First-principles data

Crystal; Symmetry; Method; Density of states within about 0.4 eV of the Fermi energy [states/eV per atom]
Pt3Ag; C2/m; HSE; 0.713